Crystal; Symmetry; Case; Functional; Remark; Electron work function [eV]
Al₅NbRh₄; P4/mmm, tetragonal; (110) facet, 4.2 Å slab; DFT-PBEsol; doubtful: the k-mesh, or the interpolation on it, may be too coarse; 4.67
AuMg₃Pd₂Sc₃; P6̄2m, hexagonal; (101̄0) facet, 18.7 Å slab; DFT (LDA); -; 3.62
Pb₂S₃Sn; Immm, orthorhombic; (001) facet, 18.6 Å slab; DFT-r2SCAN; doubtful; 3.76
CHfSiZr; P4/mmm, tetragonal; (110) facet, 5.0 Å slab; DFT-HSE06; -; 4.85
GaRhZr₄; I422, tetragonal; (100) facet, 9.9 Å slab; r2SCAN+D3(BJ)+SOC; -; 3.32
F₄Pd; Cmce, orthorhombic; atomically thin sheet, 2-layer-thick film; rVV10; -; 9.41
CrFeSb4; P2/m; (110) surface, 11.1 Å film; DFT-r2SCAN; -; 4.64
C₃HfNbTi; I4mm, tetragonal; (110) facet, 4.5 Å slab; DFT-r2SCAN; doubtful; 3.29
Ti2NbCN2; I4mm; (110) surface, 10.7 Å film; HSE12+SOC; -; 2.95
Sc₄Y; I4/mmm, tetragonal; (110) facet, 4.7 Å slab; HISS; -; 2.54
AgCu₃Pd₂; -; thin (101)-oriented layer, ~8 Å thick ({310} of the parent cubic lattice); HISS; -; 4.36
Pd₆YZn₅; -; thin (010)-oriented layer, approximately 12 Å in thickness, {110}-oriented in the parent tetragonal frame, platinum in place of the outermost palladium; MS1; -; 4.75
Al₄Co₅Fe; -; thin (110)-oriented layer, ~8 Å thick, outermost Al replaced by Sn; DFT-r2SCAN; -; 4.38
Ir₃Zn; P6̄m2, hexagonal; (112̄0) facet, 5.4 Å slab; DFT-HSE06; -; 4.80
Hf₂O; -; thin (001)-oriented layer, ~8 Å thick, outermost Hf replaced by Ti; HSEsol; -; 3.34
GaNiSc₂; -; thin (110)-oriented layer, around 9 Å in thickness, indices relative to the ordered structure's axes, outermost Ni exchanged for Pd; DFT-HSE06; -; 3.78
Cu₂MnNi; I4/mmm, tetragonal; (100) facet, 5.3 Å slab; DFT-PBEsol; -; 4.61
Cl₆K₂Nb; P3̄m1, trigonal; (101̄0) facet, 11.9 Å slab; DFT-r2SCAN; -; 3.65
Sc₃Se₂Te₂; C2/m, monoclinic; (001) facet, 13.6 Å slab; DFT-HSE06; -; 4.20
Cu₅Sn; Cmmm, orthorhombic; (100) facet, 7.6 Å slab; DFT-HSE06; -; 4.36
ThPb3; -; (111) film, about 11 Å thick; DFT-PBEsol; -; 3.73
MnRhTe; F4̄3m, cubic; (110) facet, 10.7 Å slab; DFT-PBEsol; -; 4.44
Ru2NiAl3; P4/mmm; (101) surface, 8.4 Å film; DFT-HSE06; -; 3.90
Ag₈Au₂In; C2/m, monoclinic; (001) facet, 18.7 Å slab; SOGGA; -; 4.34